First-principles data

minrecordite CaZnC2O6 / PET-OMAD-S (machine-learned potential) / mixing energy relative to CaCO3 and ZnCO3 in the R-3c structure: 0.343 meV atom⁻¹